Calculated properties

HSE06 predicts that a threefold-coordinated Si atom bonded to two Ge and one O close to the interface between a HfO2/SiO2 bilayer and Si0.75Ge0.25(001) epitaxially strained to Si (0.4 Å into the Si0.75Ge0.25 from interface 4, the lower (001) face of Si0.75Ge0.25 against SiO2, total charge 0, reaction: Si-H → bare Si + H on a nearby anion) (remark: one path at one site in one model; the products have a lower arrangement; this method missed its lab check) has a reverse barrier of 0.05 eV and a reaction energy (final less initial state) of 2.55 eV.
HSE06 gives a Ga dangling bond (backed by three N) near the interface of SiO2 on the polar faces of GaN (0.7 Å into the GaN from interface 1, the Ga face, (0001), of GaN against SiO2, total charge 0, reaction: Ga-H + H2O → Ga-OH + H2) (remark: one path at one site in one model; an end point may not be fully relaxed; more than one step, with one saddle converged; the path dips below its end; not checked against measurements) a reverse barrier of 0.39 eV.
HSE06-D3(BJ)//r2SCAN+rVV10 with a CCSD(T) cluster correction gives the etch step (*N)2(*NH)Si(OH) + HF(g) → (*N)2(*NH)SiF + H2O(g) (HF replacing OH, with a neighbouring group of the surface as the proton's relay) on β-Si3N4(0001) with 6.0 OH and 6.0 NH per nm² (1.50 nm² cell) (remark: r2SCAN+rVV10 missed its lab check on barriers; a higher saddle may lie on the way; the saddle covers only a later part of the step; the saddle covers only part of the step; the surface is metastable, as it has a lower form) a reverse barrier (from the adsorbed products) of 2.24 eV.
r2SCAN+rVV10 gives a regular Al-O bond near the interface of Al2O3 on Ge(001) (0.9 Å into the amorphous Al2O3 from interface 1, the upper (001) face of Ge against Al2O3, total charge 0, reaction: Al-O + H2 → Al-H + H-O) (remark: one path at one site in one model; the end is hardly a minimum; not checked against measurements) a reverse barrier of 0.02 eV and a reaction energy (final less initial state) of 2.29 eV.
ωB97M-V//r2SCAN+rVV10 with a CCSD(T) cluster correction gives the reaction SiH2CH3* + H* → SiH2* + CH4(g) (elimination from an adsorbed fragment; the group's CH3 leaves with the other site's H) at the two atoms of one dimer (Si-SiH2CH3 and Si-H) on otherwise H-terminated Si(001)-(2×1) (2.36 nm² cell) (remark: not checked against measurements; may be too high, as the path was followed without spin; the path's product lies well above the lowest) a reverse barrier (from the adsorbed products) of 0.76 eV.
HISS gives a near-interface C dangling bond with three Si neighbours in SiO2 on the polar 4H-SiC surfaces (0.8 Å into the 4H-SiC from interface 2, the C face, (000-1), of 4H-SiC against SiO2, total charge 0, reaction: C• + H2 → C-H + H) (remark: one path at one site in one model; the products have a lower arrangement; the same calculation in HSE06 missed its lab check) a reverse barrier of 0.26 eV and a reaction energy (final less initial state) of -0.13 eV.
HSE06-D3(BJ)//r2SCAN+rVV10 gives the reaction GeH3* + H* → GeH2* + H2(g) (elimination from an adsorbed fragment; the group's H leaves with the other site's H) at the two atoms of one dimer (Ge-GeH3 and Ge-H) on otherwise H-terminated Ge(001)-(2×1) (2.56 nm² cell) (remark: not checked against measurements; a lower path may exist; may be too high, as the path was followed without spin; the path's product lies well above the lowest) a reverse barrier (from the adsorbed products) of 0.40 eV.
r2SCAN+rVV10 gives the ligand transfer F* + Hacac → acac* + HF, which hands acac to a top Zr atom (originally bonded to 5 F and 3 O) on fluorinated monoclinic ZrO2(-111) surface at a F coverage of 18.0 nm⁻² (1.33 nm² cell) (remark: this method missed its lab check on barriers; other bonds change too; the barrier may be largely the molecule's release from another site; the starting site has a lower form; the surface is metastable, as it has a lower form) a reverse barrier (from the adsorbed products) of 0.68 eV and an overall barrier (largest rise from any state to a later one, desorption included) of 1.14 eV.